| Crystal | Space group | Case | experiment | Method | Remark | Result |
|---|---|---|---|---|---|---|
| ZrCoNiZn | F-43m | +1% uniaxial strain along [111], other dimensions held | - | r2SCAN meta-GGA | - | average DOS within approximately ±0.2 eV of the Fermi level 0.822 states/eV per atom; mean carrier speed at the Fermi energy 3.073 10⁵ m/s; E(ε) − E(0) 1.132 meV per atom; uniaxial stress (tension positive) 2.581 GPa |
| AuMg4 | I4/mmm | - | - | optB88-vdW | - | average DOS within approximately ±0.2 eV of the Fermi level 0.353 states/eV per atom |
| AgLiCdO2 | P3m1 | on the lattice of NaLiCdO2 | - | DFT (PBEsol) | - | average DOS within approximately ±0.2 eV of the Fermi level 0.464 states/eV per atom |
| TiMo2Ru | I4/mmm | on the lattice of TiTa2Ru | - | DFT (PBEsol) | - | average DOS within approximately ±0.2 eV of the Fermi level 0.578 states/eV per atom |
| Ru<sub>2</sub>Al<sub>3</sub> | I4/mmm | - | - | HISS | - | average DOS within approximately ±0.2 eV of the Fermi level 0.181 states/eV per atom |
| hcp Pd | P63/mmc | - | - | WC | - | average DOS within approximately ±0.2 eV of the Fermi level 2.413 states/eV per atom |
| CuAl2-type In<sub>2</sub>Cu | - | - | - | DFT-LDA | - | average DOS within approximately ±0.2 eV of the Fermi level 0.371 states/eV per atom |
| YPd<sub>2</sub>In | Fm-3m | - | - | DFT (PBEsol) | - | average DOS within approximately ±0.2 eV of the Fermi level 0.499 states/eV per atom; mean carrier speed at the Fermi energy 6.860 10⁵ m/s; Drude plasma energy ħω_p averaged over directions 5.754 eV; ρ<sub>0λ</sub> averaged over transport directions 10.49 10⁻¹⁶ Ω m² |
| trimanganese silicide | Pm-3m | using the Mn<sub>3</sub>Ge cell parameters | unstrained Mn3Si (DO3, Fm-3m): ordered moment 1.72 μB (for Mn, B site) | HISS | - | average DOS within approximately ±0.2 eV of the Fermi level 0.439 states/eV per atom; spin polarization around the Fermi energy -47.61 %; max. atomic spin moment m<sub>s</sub> 4.540 Bohr magnetons |
| Fe<sub>5</sub>Ru | Cmmm | - | - | DFT (PBEsol) | - | average DOS within approximately ±0.2 eV of the Fermi level 1.000 states/eV per atom; spin polarization around the Fermi energy 28.43 %; modulus of rigidity (Hill average) 99.52 GPa; isotropic Young's modulus in the Voigt–Reuss–Hill (VRH) scheme 259.5 GPa; max. atomic spin moment m<sub>s</sub> 2.383 Bohr magnetons; Poisson's ratio (Voigt–Reuss–Hill average) 0.304 |
| TiNbNi<sub>2</sub>Zn<sub>2</sub> | P-3m1 | [1-100] axis strained uniaxially by -1% | - | HSE06 hybrid DFT | - | average DOS within approximately ±0.2 eV of the Fermi level 0.357 states/eV per atom; E(ε) − E(0) 0.891 meV per atom; uniaxial stress (tension positive) -2.086 GPa |
| HfZrSnTe6 | P312 | - | - | r2SCAN meta-GGA | - | average DOS within approximately ±0.2 eV of the Fermi level 0.480 states/eV per atom |
| TaNb2Ru | F-43m | on the lattice of TaV2Ru | - | DFT (PBEsol) | - | average DOS within approximately ±0.2 eV of the Fermi level 0.494 states/eV per atom; mean carrier speed at the Fermi energy 5.833 10⁵ m/s; Drude plasma energy ħω_p averaged over directions 6.537 eV; ρ<sub>0λ</sub> averaged over transport directions 8.664 10⁻¹⁶ Ω m² |
| LiTiTe<sub>2</sub> | P-3m1 | - | - | r2SCAN meta-GGA | - | average DOS within approximately ±0.2 eV of the Fermi level 0.477 states/eV per atom; mean carrier speed at the Fermi energy 1.542 10⁵ m/s; spin polarization around the Fermi energy 97.92 %; max. atomic spin moment m<sub>s</sub> 0.996 Bohr magnetons |
| ScAgGa | P-6m2 | - | - | vdW-DF2 | - | average DOS within approximately ±0.2 eV of the Fermi level 0.829 states/eV per atom; mean carrier speed at the Fermi energy 3.852 10⁵ m/s |
| Ta2NiIrPt2Zn2 | C222 | - | - | SOGGA | - | average DOS within approximately ±0.2 eV of the Fermi level 0.599 states/eV per atom |
| TaNbMo | Imma | using the ZrNbMo cell parameters | - | OFR2 | - | average DOS within approximately ±0.2 eV of the Fermi level 0.482 states/eV per atom |
| niobium indium carbide | R-3m | using the Zr<sub>2</sub>InC cell parameters | - | DFT-LDA | - | average DOS within approximately ±0.2 eV of the Fermi level 0.608 states/eV per atom; mean carrier speed at the Fermi energy 3.812 10⁵ m/s |
| CoRh2Ni | I-4m2 | on the lattice of CoRh2Pt | - | SCAN | - | average DOS within approximately ±0.2 eV of the Fermi level 0.894 states/eV per atom; mean carrier speed at the Fermi energy 2.683 10⁵ m/s; spin polarization around the Fermi energy -41.44 %; max. atomic spin moment m<sub>s</sub> 2.246 Bohr magnetons |
| RuPdGe<sub>2</sub> | P4/mmm | - | - | HSE06 hybrid DFT | - | average DOS within approximately ±0.2 eV of the Fermi level 0.285 states/eV per atom; mean carrier speed at the Fermi energy 7.242 10⁵ m/s |
| SrAu | R-3m | - | - | r2SCAN meta-GGA | - | average DOS within approximately ±0.2 eV of the Fermi level 0.493 states/eV per atom; mean carrier speed at the Fermi energy 6.150 10⁵ m/s |
| Ti<sub>3</sub>Mo<sub>3</sub>Sb<sub>2</sub> | R32 | - | - | rVV10 | - | average DOS within approximately ±0.2 eV of the Fermi level 0.640 states/eV per atom |
| WCu5 | R32 | - | - | DFT (PBEsol) | doubtful: the cells may be in different spin or electronic states, so their differences needn't come from the stated change | average DOS within approximately ±0.2 eV of the Fermi level 0.834 states/eV per atom; Drude plasma energy ħω_p averaged over directions 2.443 eV; intraband plasma energy for polarisation parallel to the basal plane 2.155 eV; intraband plasma energy for polarisation parallel to the c axis 2.936 eV; ρ<sub>0λ</sub> averaged over transport directions 17.89 10⁻¹⁶ Ω m²; in-plane ρλ product 24.16 10⁻¹⁶ Ω m² |
| C49 hafnium digermanide | - | [001] axis strained by +2%, remaining dimensions unchanged | - | r²SCAN+SOC | - | average DOS within approximately ±0.2 eV of the Fermi level 0.256 states/eV per atom |